formula & space group & case & method & substitution energy [eV] \\
\hline
Ba2Pt3CuGe4 & #21 & Co_Pt center (4-fold site), 1 in 9 & GGA-PBEsol & 1.33 \\